{"formula": "HfS2", "sg": "#194", "xc": "PET-MAD-S 1.6 (machine-learned potential)", "remark": "doubtful: it includes the strain energy of another functional's geometry", "relative energy E_rel (reference: Fd-3m structure) [meV/atom]": 249.2}
{"formula": "fluorite-type SnO2", "sg": "#225", "xc": "LAK", "relative energy E_rel (reference: Fd-3m structure) [meV/atom]": 3.90}